DFT results

When an adlayer of OH on Al/Ru-terminated RuAl(110) (1.01 nm² cell) is calculated with RPBE//rev-vdW-DF2 (remark: not checked against measurements), the mean energy of formation per adsorbate from H₂O(g) and H₂(g) at 1.0 per nm² is -0.28 eV, the mean energy of formation per adsorbate from H₂O(g) and H₂(g) at 3.9 per nm² is -0.29 eV, the mean energy of formation per adsorbate from H₂O(g) and H₂(g) at 5.9 per nm² is -0.27 eV, the mean energy of formation per adsorbate from H₂O(g) and H₂(g) at 7.9 per nm² is -0.20 eV and the mean energy of formation per adsorbate from H₂O(g) and H₂(g) at 9.9 per nm² is -0.17 eV.

When an adlayer of PtCp on Pt(111) (cell cross-section 1.69 nm^2) is calculated with RPBE//rev-vdW-DF2 (remark: not checked against measurements; at best metastable in rev-vdW-DF2; a forced packing, past saturation), the ΔE_f per adsorbate at 5.9 nm^-2 vs. Pt(s), CH₄(g), H₂(g), mean is 8.00 eV.